Simulation summary

| formula | space group | theory | formation energy from the elements [eV per atom] |
|---|---|---|---|
| K3Cl2Br | Immm, No. 71 | PBE+D3(BJ) | -2.23 |